DFT results

## Au1 Cu1 In2 O4 in C2/m, monoclinic
MACE-MPA-0+D3(BJ) (machine-learned potential) results
remark: without LO-TO splitting
highest zone-center phonon frequency: 575 cm⁻¹

## ScBN2 in P-6m2, on the lattice of AlBN2
LDA results
density of states within about 0.2 eV of the Fermi level: 0.402 states/eV per atom
mean Fermi velocity: 2.586 10⁵ m/s

## C2 Si1 Ti1 in P3m1, trigonal
GGA-PBEsol results
lowest optical phonon at the zone centre (negative if imaginary): 200.3 cm⁻¹

## O8 Ti1 Zr3 in I4̄2m, tetragonal, +2% biaxial strain in the (110) plane, other dimensions held
rigid-ion Morse (force field) results
energy relative to the unstrained cell: 12.41 meV/atom
mean in-plane stress, positive in tension: 8.250 GPa

## K4 O6 Sb1 Ta1 in P3, trigonal, -4.5% uniaxial strain along [0001], other dimensions held
GGA-PBE results
mean distance to the nearest neighbour: 2.187 Å
shortest distance from K to its first shell of neighbours: 2.541 Å
longest distance from K to its first shell of neighbours: 3.563 Å

## S7 Se1 W4 in P3m1, trigonal, -1% biaxial strain in the (0001) plane
PBE+D3(BJ) results
strain normal to the (0001) plane: 0.340 %

## Ba1 Ca1 Hf2 O6 in Amm2, orthorhombic
TPSS results
formation energy: -3.40 eV per atom

## Al1 Ir1 Ta2 in Pmmm, orthorhombic
GGA-PBEsol results
formation energy: -0.43 eV per atom

## Cu10 Sc1 Sr1 in P6/mmm, hexagonal, +3% uniaxial strain along [0001], other dimensions held
PET-OMat-S (machine-learned potential) results
energy relative to the unstrained cell: 6.905 meV/atom
uniaxial stress, positive in tension: 4.765 GPa

## Ga2AlN3 in Cm
GGA-PBE results
density: 5.067 g/cm³
mean distance to the nearest neighbour: 1.927 Å
lattice constant a: 5.510 Å
lattice constant b: 9.545 Å
lattice constant c: 5.510 Å
β of the conventional cell: 109.5 °

## spinel ZnAl₂S₄
GGA-PBEsol results
lattice constant a: 9.976 Å
density: 3.313 g/cm³
mean distance to the nearest neighbour: 2.343 Å
lab value: a = 10.009 Å (α, spinel, single crystal), density 3.306 g/cm³ (spinel, calculated from lattice parameter)

## wolframite NiWO₄
HSE results
calculated band gap: 3.36 eV
lab value: band gap 2.97 eV (wolframite)